Formula  Case  Functional  Remark  Equilibrium charge state with EF = E_VBM of GaN [e]  q (EF at GaN CBM) [e]
Ge on Ga's site with added H near the interface of SiO2 on the polar faces of GaN  3.2 Å into the GaN from its (0001) gallium-face interface with SiO₂ (interface 1)  r2SCAN meta-GGA  one site in one model; shallow levels aren't counted  2  1
a Ga vacancy with added H near the interface of pseudomorphic Al0.25Ga0.75N on GaN(0001)  4.2 Å into the Al0.25Ga0.75N from interface 1, the Ga face, (0001), of GaN against Al0.25Ga0.75N  r2SCAN meta-GGA  one site in one model; shallow levels aren't counted; a broken-symmetry spin state  1  -2
interstitial H atom near the interface of Al₀.₅Ga₀.₅N strained in-plane to GaN(0001)  0.1 Å into the Al0.5Ga0.5N from interface 2, the N face, (000-1), of GaN against Al0.5Ga0.5N, bonded to 1 Ga + 1 N at charge +1, bonded to 2 Al + 1 Ga at charge -1  r2SCAN meta-GGA  one site in one model; shallow levels aren't counted  1  -1
N_O near the Al₂O₃/GaN(0001) interface  in a-Al₂O₃, 1.1 Å from interface 1 with the Ga face (0001) of GaN, bonded to 2 Al and 1 Ga  TASK  one site in one model; shallow levels aren't counted  0.00  -1